MgAu2TiGe2 [R3m]
functional: GGA-PBEsol
mean atomic volume: 18.9 Å³/atom

Sr2ScNbO6 [P4/mmm]
functional: GGA-PBE
mean atomic volume: 13.6 Å³/atom

GeTiO3 [R-3]
functional: GGA-PBE
mean atomic volume: 15.7 Å³/atom

orthorhombic strontium hafnate [Pnma]
functional: SevenNet-0 (machine-learned potential)
mean atomic volume: 13.9 Å³/atom